compound, space group, case, method, remark, result
"iridium(111) carrying a quarter monolayer of oxygen in fcc hollows, (2×2)", -, "band of the skeletal bend at CH bonded to two C and Ru (mixed with the bend of CH bonded to two C and Ru; skeletal bend at Ru bonded to 10 C; the higher in wavenumber of 2 such; one mode per cell) at the reacting site after the step RuCp2 → C10H9Ru* + H* (RuCp2 dissociates at a C-H bond of a ring), 1.0 nm² per periodic cell", GGA-PBEsol, such values missed their lab check in r2SCAN+rVV10; the product may have lower forms, ω_harm 793 cm⁻¹
NH2O⁻-mediated Ge–Si bond scission in the SiGe model cluster Ge(OH)3-SiH3 in water, -, "3 additional explicit H₂O, etchant at 1 mol L⁻¹, associative reaction path", ωB97M-V/SMD//B3LYP-D4, this method missed its lab check, ΔEel(separated reactants → product complex) -99.2 kJ mol⁻¹
"In-Ga-Zn oxide (amorphous, 2:3:1 metal atomic ratio)", -, "O atom (bonded to 1 In and 2 Ga at 1.85 to 2.15 Å), melt-quench model no. 5, without defects", LAK on r²SCAN geometries, such values missed their lab check; a learned potential made the glass, ¹⁷O quadrupolar coupling constant C_Q 5.27 MHz
"(Sc, N)-codoped rock-salt MgO (2 Sc replacing Mg, 2 N replacing O, 16 formula units)", -, "lowest arrangement found, stress-free, space group Fmmm, pseudocubic axes a ≤ b ≤ c", PBEsol on r²SCAN+rVV10 geometries, this method missed its lab check, high-frequency dielectric constant along a 3.57; high-frequency dielectric constant along b 3.76; high-frequency dielectric constant along c 3.76
Fe_2 on unpassivated Ge(100) p(2×2) (buckled-dimer reconstruction), -, "most stable structure found, including reactions with the surface", HSE06+D3(BJ)//r²SCAN+rVV10, "the same calculation in r2SCAN+rVV10 missed its lab check; an atom lies within the surface; it reacts with the surface, and a lower structure may well be missing", "per-atom atomisation energy of the adsorbed cluster into gas-phase atoms, leaving the clean slab 2.71 eV"
Al2Cu, I4/mcm, "Mn_Cu-N_i pair, θ-phase supercell with 96 lattice sites", PBEsol on rescaled r²SCAN geometries, "not checked against measurements; the functionals find different magnetic states; may not be converged with the k-mesh; only an order of magnitude, with no vibrational entropy", "base-10 logarithm of the mass-action constant for pair formation at 100 °C (dilute solution, concentrations per host atom) 2.1; base-10 logarithm of the mass-action constant for pair formation at 400 °C (dilute solution, concentrations per host atom) 1.8"
5-layer stack of InSe in AbbA BccB AbbA BccB CaaC stacking, -, "stacking notation starts at the bottom, capitals mark anions", optB86b-vdW, not checked against measurements; sensitive to the choice of valence shells, van der Waals gap between the facing atomic planes of layers 1 and 2 from the bottom 3.010 Å; van der Waals gap between the facing atomic planes of layers 2 and 3 from the bottom 3.008 Å; van der Waals gap between the facing atomic planes of layers 3 and 4 from the bottom 3.009 Å; van der Waals gap between the facing atomic planes of layers 4 and 5 from the bottom 3.011 Å
bare ruthenium (0001) substrate, -, "band of the antisymmetric N-C stretch of CH bonded to two C and N (mixed with the rock of CH3 bonded to C; one mode per cell) at the reacting site after the step SiH3(NiPr2) → SiH3* + NiPr2*, 1.0 nm² per periodic cell", rev-vdW-DF2, the product may have lower forms, average interatomic distance in the bonds that stretch 1.476 Å
amorphous Ta2O5 with 4.7 OH per nm², -, "surface Ta atom (bonded to 6 O; 3.8 Å below the adsorbate-free surface's top heavy atom) beside intact adsorbed pyridine, coverage 0.79 per nm²", HSE06 ΔSCF on r²SCAN+rVV10 geometries, "its lab check passed, but had no case like this; one small patch, and a learned potential made the glass; the surface is metastable, as it has a lower form; its calibration, in a metal, may not carry over; less sure for a transition metal in a compound", "Ta 4f7/2 BE (vs. E_vac of the adsorbate-free surface, one-point calibration to experiment) 31.14 eV"
CMo, P-6m2, "vacancy-mediated In diffusion, occupying the Mo lattice site, associated with a missing Mo atom", r2SCAN meta-GGA, this method missed its lab check, extrinsic diffusion activation energy (fixed vacancy concentration) 2.67 eV
V_N near the Si2N2O/Si(001) interface, -, "4.3 Å deep in the a-Si2N2O layer measured from interface 1, bonded to 3 Si", HSE06 hybrid DFT, one site in one model; this method missed its lab check, "a_iso (29Si, atom with the most spin, q = 0) -694.0 MHz"
hafnon (HfO4Si), -, "F-Al pair (F_O–Al_Si), minimum-energy configuration at every charge state", DD-r²SCAN, not checked against measurements, (+/0) defect level above the top of the valence band 0.98 eV; ∂(ε(+1/0) − E_VBM)/∂P -6 meV/GPa; d[EC − ε(+1/0)]/dP 30 meV/GPa
"BH3 adsorbed at the bare (100) face of cubic TaN, distorted", -, "intact molecule, surface coverage 0.65 nm^-2", r²SCAN+rVV10, "this method missed its lab check; the thin slab distorts; the surface is metastable, as it has a lower form", ΔE_ads relative to ½ B2H6(g) -1.74 eV
amorphous gallium-zinc oxide (2:1 Ga:Zn), -, "O atom (bonded to 3 Ga; 3.90 Å from the defect) at an O vacancy (charge +2; the missing O was bonded to 3 Ga; nearest metals Ga at 2.7 Å, Ga at 2.7 Å, Ga at 3.3 Å, Zn at 3.3 Å and Ga at 3.3 Å)", LAK on r²SCAN geometries, such values missed their lab check; a learned potential made the glass, ¹⁷O quadrupolar coupling constant C_Q 5.47 MHz
clean TiN(100), -, "ordered monolayer of the thiol C11H22S (R-SH → RS* + ½ H2, R = undec-10-enyl), grafting density 4.48 molecules/nm², 2 per simulation cell", optB88-vdW on rev-vdW-DF2 geometries, this kind of calculation missed its lab check; such changes were mostly too negative; noisy by about 0.05 eV, work function change upon coating 1.52 eV
cubic O3Sc2, -, "Rh-on-Sc substitution (Rh_Sc), site 8a, first coordination shell 6 × O, average site–O distance 2.12 Å", r²SCAN with HSE06 band edges, a further charge may be stable; the carriers may be the host's own; a charge may not be stable, highest thermodynamically stable charge state 3 e
Si2Zr, Cmcm, "V_Si–C complex, lowest-energy Si site, C coordinated by 2 Si", r2SCAN meta-GGA, -, "C vibrational energy ħω (lowest of three modes, frozen host lattice) 31 meV; intermediate ħω of the three localized C modes in a rigid host lattice 42 meV; highest vibrational mode energy ħω of C (host atoms fixed) 54 meV"
amorphous indium-zinc oxide (1:5 In:Zn), -, "O atom (of a hydroxyl; neighbours Zn at 2.06 Å (which has 4 O), Zn at 2.07 Å (4 O), Zn at 2.09 Å (4 O); H at 0.970 Å; 0.97 Å from the defect) at interstitial H (charge +1; as a hydroxyl; nearest metals Zn at 2.4 Å, Zn at 2.5 Å, Zn at 2.5 Å, Zn at 2.6 Å and Zn at 2.7 Å)", r²SCAN with half a core hole, such values missed their lab check; a learned potential made the glass; includes a lasting rearrangement of the glass, "E_onset(with defect) − E_onset(without defect) for the same atom's O K-edge absorption 1.60 eV; ΔE_centroid (O K-edge XAS, relative to the same atom without the defect) 1.26 eV"
interstitial O near the interface of SiO2 on 4H-SiC(11-20), -, "1.7 Å into the amorphous SiO2 from interface 1, bonded to 1 O + 1 Si at charge 0, bonded to 2 Si at charge -2", TASK, one site in one model; its rebonding leaves an atom further out short of a bond; its depth differs with its charge; the same calculation in HSE06 missed its lab check, U_eff (q = -1) 1.81 eV
reaction Ru(cyclo[C(CHCH3)CHCHCHCH])* → Ru* + cyclo[C(CHCH3)CHCHCHCH]* on Ru/Si-terminated CsCl-type RuSi(110) precovered with 12.3 Si per nm², -, slab cell with a surface area of 0.97 nm², RPBE//rev-vdW-DF2, this method puts whole depositions too far uphill; the surface itself rearranges, "reaction energy relative to isolated adsorbed species, without coadsorbate interactions 0.03 eV"
2H-MoSe2, -, Rh-on-Mo substitution (Rh_Mo), r²SCAN+rVV10 with HSE06 band edges, a further charge may be stable, highest thermodynamically stable charge state 1 e; lower limit of the stable charge states -1 e
amorphous indium-gallium oxide (1:1 In:Ga), -, "Ga atom (bonded to 4 O; 3.00 Å from the defect) at interstitial H (charge -1; as a hydroxyl; nearest metals Ga at 2.4 Å, In at 2.5 Å, In at 2.6 Å, Ga at 2.6 Å and Ga at 2.8 Å)", r2SCAN meta-GGA, "such values missed their lab check; a learned potential made the glass; it may ionize in a larger cell; metals trap two of the electrons, and in HSE06 such forms are almost never as stable as charge +1; includes a lasting rearrangement of the glass", ⁷¹Ga quadrupolar coupling constant C_Q 25.5 MHz; electric-field-gradient (EFG) asymmetry η 0.55
CuInP2S6-type CuYP2S6 monolayer, -, "relaxed from a polar start, dipole up", GGA-PBEsol, not checked against measurements; another form is lower than the polar one, in-plane lattice parameter a 6.141 Å; thickness t between the top and bottom planes of atoms 3.39 Å; 2D sheet polarization normal to the plane (positive toward the top) 3.44 pC/m; electrostatic potential difference (top vacuum minus bottom vacuum) 0.389 V
α-Al2O3, R-3c, "Zn-C pair (Zn_Al–C_Al), charge +3, spin 3/2, about C3 symmetry, nucleus: Al with 6 O at 1.84 to 2.00 Å, 1.86 Å from the atom with the most spin, mean of 3 alike", DD-PBE0 on HSE06 geometries, a state with opposed spins is lower; the ground state is unsure; the isotropic part lacks core polarization, isotropic hyperfine parameter a for ²⁷Al -6.70 MHz; b(²⁷Al) = (A∥ − A_iso)/2 0.44 MHz
rhombohedral AlLaO3, R-3c, "Mg-F pair (Mg_Al–F_O), charge 0, atom: O with 1 Al at 1.85 Å, 1 Mg at 1.99 Å and 4 La at 2.46 to 2.91 Å, 2.0 Å from the defect", r²SCAN ΔSCF, such values missed their lab check, "O 1s core-level shift relative to the perfect crystal -0.34 eV; initial-state component of the oxygen 1s XPS chemical shift, referenced to the defect-free host -0.33 eV; final-state relaxation contribution to the O 1s BE shift from the perfect-lattice value -0.01 eV"
amorphous In2O3, -, "In atom (bonded to 5 O at 2.08 to 2.14 Å), defect-free, quenched sample 7", LAK on r²SCAN geometries, "such values missed their lab check, which had only other elements; a learned potential made the glass", ¹¹⁵In nuclear quadrupole coupling constant (C_Q) 215 MHz
ordered inverse spinel O4SnZn2, P4122, Ba-on-Sn substitution (Ba_Sn), G0W0@r²SCAN + r²SCAN relaxation energies, the host's gap may be too narrow; the carriers probably lie mostly on the host's atoms; not converged with the cell's size; not checked against measurements, (-/2-) defect level above the top of the valence band 1.89 eV
CTa2, P-3m1, Sb interstitial (Sb_i), RPBE on r²SCAN geometries, not checked against measurements; it pushes an atom of C off its site, solution energy of Sb relative to bulk Sb 8.37 eV
surface reaction N2O_ads → NO_ads + N_ads on Rh(111) with 3.0 × 10¹⁴ cm⁻² of preadsorbed PF3, -, slab cell with a surface area of 1.01 nm², harmonic transition-state theory on RPBE//rev-vdW-DF2, the saddle is mainly another motion than the bond's breaking, "decadic logarithm of the forward rate coefficient in s⁻¹ at 200 °C 8.0; decadic logarithm of the forward rate coefficient in s⁻¹ at 300 °C 8.7; decadic logarithm of the forward rate coefficient in s⁻¹ at 400 °C 9.2; log10(k_rev/s⁻¹) at 300 °C, per site at unit coverages -1.7; decadic logarithm of the reactive sticking coefficient at 300 °C in the absence of blocking by the layer -6.8"
B substituting for Ru in amorphous Ru37Ta37N26, -, mean value over the sites sampled, PBEsol on r²SCAN geometries, not checked against measurements; a learned potential made the glass; only 2 sites gave a value, substitution energy relative to bulk B and bulk Ru 0.48 eV
"In-Ga-Zn oxide (amorphous, 4:2:3 metal atomic ratio)", -, "In atom (neighbours O at 2.11, 2.13, 2.19 and 2.23 Å; nearest metal Ga at 3.12 Å; 2.22 Å from the defect) with the most spin in its sphere at an O vacancy with one H 3.1 Å away (charge 0; as H on metal; the missing O was bonded to 1 In, 1 Ga and 2 Zn; the metals nearest to the vacant site are Zn at 1.9 Å, In at 2.2 Å, In at 2.4 Å, Ga at 2.7 Å and Ga at 3.4 Å)", HSE06 on r²SCAN geometries, a learned potential made the glass; it may ionize in a larger cell; this form is never the stable one in HSE06, integrated s spin density within the atom's PAW sphere 0.123 electrons; p component of the local spin magnetization in the PAW sphere 0.060 electrons; d spin density integrated over the atom's PAW sphere 0.008 electrons
bare Al(111) slab, -, "Cu atom (in C5H7CuO2; bonded to O, and to 3 Al of the surface) of the adsorbed product of the step Cu(acac)2 → Cu(acac)* + acac*, at a coverage of 0.91/nm²", r²SCAN ΔSCF on r²SCAN+rVV10 geometries, "its lab check passed, but had no case like this; its calibration, in a metal, may not carry over; the product may have lower forms; less sure for a transition metal in a compound", "EB(Cu 2p3/2) (EF = 0, calibrated to one experimental line) 933.02 eV"